According to PBE+D3(BJ), YNbSe₄ (space group #187) has a ΔHf of -0.90 eV/atom.
At the LAK level, Ge₃C (space group #160) (remark: doubtful: it includes the strain energy of another functional's geometry) shows a ΔHf of 0.64 eV/atom.
According to DFT-PBE, PrFe₄Ga₈ (space group #139) has a ΔHf of -0.27 eV/atom.
At the DFT-PBEsol level, LaBC (space group #107) shows a ΔHf of 0.21 eV/atom.
At the DFT-PBEsol level, In₃AlO₆ (space group #8) shows a ΔHf of -1.91 eV/atom.
At the MACE-MPA-0 (machine-learned potential) level, In₄GeO₈ (space group #12) shows a ΔHf of -1.66 eV/atom.
According to DFT-PBEsol, Sr₂PtTeO₆ (space group #87) (remark: doubtful: it includes the strain energy of another functional's geometry) has a ΔHf of -1.73 eV/atom.
According to DFT-PBEsol, ZrSi3C4 (space group R3m) has a ΔHf of -0.08 eV/atom.
According to DFT-r2SCAN, KLiTaNbO₆ (space group #146) (remark: doubtful: it includes the strain energy of another functional's geometry) has a ΔHf of -2.84 eV/atom.
At the SevenNet-l3i5 (machine-learned potential) level, Cr₃Fe₃Ge₂ (space group #38) shows a ΔHf of -0.07 eV/atom.
At the MACE-MPA-0 (machine-learned potential) level, Ni₄Cu₃In₇ (space group #156) shows a ΔHf of 0.22 eV/atom.
According to PET-OMat-S (machine-learned potential), ReC₂ (space group #194) has a ΔHf of 1.28 eV/atom.
According to WC, BaHgTe₂ (space group #166) has a ΔHf of -0.77 eV/atom.
At the DFT-r2SCAN level, LiScIr₄O₈ (space group #216) (remark: doubtful: it includes the strain energy of another functional's geometry) shows a ΔHf of -1.27 eV/atom.
At the optB86b-vdW level, Ti₂CoCu (space group #123) (remark: doubtful: it includes the strain energy of another functional's geometry) shows a ΔHf of -0.23 eV/atom.
At the DFT-PBE level, PdPtCu₆ (space group #225) shows a ΔHf of -0.12 eV/atom.
At the DFT-r2SCAN level, InGa2Al2Sb5 (space group Cm) shows a ΔHf of -0.24 eV/atom.
At the r²SCAN+D3(BJ)-ATM level, Zn₄S₃Se (space group #156) shows a ΔHf of -0.97 eV/atom.
According to DFT-r2SCAN, Ba2ZrHfO6 (space group P4/mmm) has a ΔHf of -3.70 eV/atom.
At the rSCAN level, Pb₂HfTiO₆ (space group #99) (remark: doubtful: it includes the strain energy of another functional's geometry) shows a ΔHf of -2.75 eV/atom.
According to DFT-PBEsol, Sc₂GeSiO₇ (space group #8) has a ΔHf of -2.95 eV/atom.
According to rev-vdW-DF2, WMo3Te8 (space group Imm2) has a ΔHf of -0.21 eV/atom.
According to DFT-PBE, TaW₃Mo₃ (space group #8) has a ΔHf of -0.05 eV/atom.
According to DFT-PBEsol, Sr2TiSnO6 (space group P4/mmm) has a ΔHf of -2.77 eV/atom.